{"formula": "intermetallic PdIn2", "sg": "I4/mcm", "case": "neutral In-site vacancy (V_In), 24 atoms/cell", "xc": "MS1", "density of electronic states g(E) within roughly 0.4 eV on either side of the Fermi level [states/eV per atom]": 0.395}
{"formula": "intermetallic Au7Cu2", "sg": "P-31m", "xc": "WC", "density of electronic states g(E) within roughly 0.4 eV on either side of the Fermi level [states/eV per atom]": 0.243}
{"formula": "intermetallic Sr2MgIn7", "sg": "P-4m2", "case": "neutral Sr-on-Mg antisite (Sr_Mg), 40-atom supercell, referenced to the pure elements", "xc": "DFT-PBEsol", "defect formation enthalpy ΔHf [eV]": 0.4}
{"formula": "Ta5Pt", "sg": "C2/m", "xc": "HISS", "computed electronic band gap [eV]": 0.0}
{"formula": "Fr2AsCl5", "sg": "I4mm", "case": "neutral Cl-site vacancy (V_Cl) (site 1 of 2), 32-atom supercell, referenced to the pure elements", "xc": "r²SCAN+rVV10", "remark": "doubtful: it includes the strain energy of another functional's geometry", "defect formation enthalpy ΔHf [eV]": 2.3}
{"formula": "magnesium nickel arsenide Mg2Ni3As", "sg": "P6_3/mmc", "case": "(10-10) surface, film thickness 8.6 Å", "xc": "HSEsol", "vacuum work function [eV]": 3.9}
{"formula": "strontium ruthenium gallium oxide Sr4RuGaO8", "sg": "Cmmm", "case": "neutral O-site vacancy (V_O) (next to 1 Ru), 28 atoms/cell", "xc": "DFT-PBEsol", "remark": "not the ground state", "total magnetization of the cell [Bohr magnetons]": 6, "highest spin magnetic moment among all atomic sites [Bohr magnetons]": 1.668}
{"formula": "hafnium tin oxide Hf3SnO8", "sg": "C2/m", "case": "neutral Hf-site vacancy (V_Hf) (site 1 of 2), 36 atoms/cell", "xc": "PBEsol+SOC", "total magnetization of the cell [Bohr magnetons]": 3.998, "highest spin magnetic moment among all atomic sites [Bohr magnetons]": 0.616, "highest atom-resolved orbital moment mL in absolute value [Bohr magnetons]": 0.002}
{"formula": "La2Cu2GeSn", "sg": "P-6m2", "xc": "DFT-r2SCAN", "unit-cell parameter a [Å]": 4.437, "c [Å]": 8.321, "volumetric mass density [g cm⁻³]": 6.979, "average nearest-neighbor distance [Å]": 2.790, "minimum distance between any two atoms [Å]": 2.562}
{"formula": "intermetallic Fe2Pd5Pt", "sg": "I4/mmm", "xc": "PBEsol+DMFT", "largest screened d-shell local moment in the paramagnetic phase [Bohr magnetons]": 2.940, "largest instantaneous d-shell magnetic moment [Bohr magnetons]": 3.060}
{"formula": "Hf2ZrS4Se2", "sg": "Cm", "case": "2D slab, 2-layer-thick film", "xc": "r²SCAN+D3(BJ)", "cleaving energy [J m-2]": 0.3}
{"formula": "MgCu2SiSe3Te(010) surface", "sg": "Cm", "case": "film thickness 12.2 Å", "xc": "DFT-HSE06", "valence band maximum below the vacuum level [eV]": 6.1}
{"formula": "silver selenide Ag5Se", "sg": "P-62m", "xc": "DFT-r2SCAN", "density of electronic states g(E) within roughly 0.4 eV on either side of the Fermi level [states/eV per atom]": 0.208}
{"formula": "ZnCd5Se3Te3", "sg": "Pm", "xc": "DFT-PBEsol", "remark": "doubtful: the gap is so narrow that the bands may be crossed or inverted", "computed electronic band gap [eV]": 0.1}
{"formula": "BiSeI", "sg": "Pnma", "xc": "DFT-PBEsol", "remark": "doubtful", "harmonic average of the effective mass of holes over crystal directions [m₀]": 0.825}
{"formula": "intermetallic ScHfZr2", "sg": "P4/mmm", "case": "substitutional Y on the Hf site (Y_Hf), 1 out of 8", "xc": "DFT-PBEsol", "ΔE_sub [eV]": 0.1}